DFT results

crystal; space group; case; theory; remark; result
amorphous In-Zn oxide (In:Zn = 1:5); -; "Zn atom (neighbours O at 1.95, 1.96 and 2.04 Å; H at 1.68 Å; nearest metal Zn at 2.97 Å; 1.68 Å from the defect) at an O vacancy holding two H (charge +2; as one H on metal and a hydroxyl; the missing O was bonded to 2 In and 2 Zn; nearest metals Zn at 1.8 Å, In at 2.4 Å, In at 2.4 Å, Zn at 2.8 Å and Zn at 3.6 Å)"; r²SCAN ΔSCF; "not checked against measurements; a learned potential made the glass; without the cell's charged background, about 0.2 eV higher per unit of positive charge"; Zn 2p chemical shift in binding energy, referenced to the average of all Zn sites in the defect-free film 0.12 eV
bare (101̄0) surface of GaN; -; ordered monolayer of the amine C8H19N (R-NH2 → RNH2*, R = octyl), grafting density 3.04 molecules/nm², 1 per simulation cell; r²SCAN+rVV10 on rev-vdW-DF2 geometries; "not checked against measurements; protons moved, so the layer isn't quite the equation's product"; energy change per molecule on reaction of the gas with the uncoated surface (negative if energy is released) -2.88 eV
ZnS (wurtzite), Cd content 33.3% of cation sites; -; fully relaxed, single Zn₃₂Cd₁₆S₄₈ SQS, single domain; r2SCAN meta-GGA; not checked against measurements; "piezoelectric stress constant e33 0.28 C m⁻²; piezoelectric stress constant e31 -0.19 C m⁻²; piezoelectric stress constant e15 -0.15 C m⁻²; substrate-clamped piezoelectric coefficient (e31,f) -0.29 C m⁻²"
cerium-doped HfO₂ in the polar Pca2_1 phase, Ce on 12.5% of cation sites; -; (111) film with ε_xx = ε_yy = -2% in the film plane, one Hf₂₈Ce₄O₆₄ SQS supercell, all polar units switched together via the tetragonal phase; r²SCAN+rVV10; the tetragonal structure is distorted; "volume per cation at the transition state 34.14 Å3; calculated bandgap energy (at the transition state) 2.49 eV"
glassy SnO₂; -; reaction Sn-O + HCl → Sn-Cl + H-O of one molecule with one Sn-O bond, for one representative 2.05 Å Sn–O bond, attacked Sn coordinated by 6 O, leaving O by 3 Sn, at 102° and 130° to the breaking bond; rev-vdW-DF2 on r²SCAN+rVV10 geometries; "the same calculation in r2SCAN+rVV10 missed its lab check on reaction energies; a learned potential made the glass; other bonds change too; the search is unsure in glasses with a metal; the molecule falls apart with no barrier; includes a lasting rearrangement of the glass"; net reaction energy E_rxn (reference: molecule in vacuum and empty glass matrix, negative values favorable) 2.51 eV
W₂C; P3̄1m, No. 162; substitutional tin on the carbon site, most stable of the symmetry-inequivalent sites; r2SCAN meta-GGA; -; "Bader charge on Sn -0.02 e; local magnetic moment on Sn 0 Bohr magnetons; V_rel 18.0 Å3; shortest tin-tungsten distance 2.45 Å"
Si₂N₂O; Cmc2₁, No. 36; substitutional bismuth on the silicon site, net magnetization 0 μB (q = +1), 1 μB (q = 0); HISS; such values missed their lab check; "photon energy of vertical emission on electron capture at charge +1, if radiative 3.57 eV; vertical photoionisation energy for electron release from charge state 0 6.31 eV; photon energy of vertical emission on hole capture at charge 0, if radiative 1.12 eV; E_abs for hole photoemission to the valence band from q = +1 (vertical) 3.86 eV"
Ge; Fd3̄m, No. 227; Cr on Ge's site at the 30° Shockley partial, Burgers vector 1/6⟨112⟩, line along ⟨110⟩, glide plane (111), core structure: glide set, with its core atoms paired along the line, one defect per 16.1 Å of line; r2SCAN meta-GGA; this method missed its lab check in Si; "defect–dislocation binding energy at E_F = E_V + 0.09 eV, positive for attraction 0.56 eV; defect–dislocation binding energy at E_F = E_V + 0.23 eV, positive for attraction 0.70 eV"
atomic O adsorbed on Al/Co-terminated CoAl(110) precovered with 6.6 CO per nm²; -; periodic surface cell of 0.91 square nanometres; rev-vdW-DF2; this method missed its lab check on clean surfaces; "ΔE_f [H₂O(g)/H₂(g) reference] -1.05 eV; adsorption energy relative to that on the clean surface (positive = destabilized) -0.28 eV"
NH-decorated O vacancy near the interface of monoclinic HfO₂(001) on an amorphous SiO₂ layer; -; 0.7 Å from interface 1 in m-HfO₂; HISS; "one site in one model; the passivant doesn't stay bonded at the defect; includes a wider rearrangement of the stack; not checked against measurements"; binding energy (positive if bound) relative to a free NH radical (Fermi level at the VBM of monoclinic HfO2) 7.09 eV
GaF₃ bulk; R-3c; etch reaction GaF3(s) + 3 Hacnac(g) → Ga(acnac)3(g) + 3 HF(g) (acnac = 4-iminopent-2-en-2-olate); ωB97M-V//r²SCAN+rVV10; only r2SCAN+rVV10 has a lab check's verdict; overall reaction energy per removed atom 1.89 eV
wurtzite CdS (P63mc) with Al on 6.25% of the Cd sites (1.2×10²¹ cm⁻³); -; periodic array of neutral dopants, at the undoped r2SCAN+rVV10 lattice, no spin-orbit coupling; HSE06 on r²SCAN geometries; not checked against measurements; "band velocity renormalization v/v_undoped at the Fermi surface (corrected for Brillouin-zone folding) 1.01; fraction of spectral weight remaining in the unfolded band at the Fermi surface (FS) 93 %; contribution of aluminum orbitals to the band on the Fermi surface (FS) 3.2 %; contribution of the replaced host atom to the band at the Fermi surface before doping 2.9 %"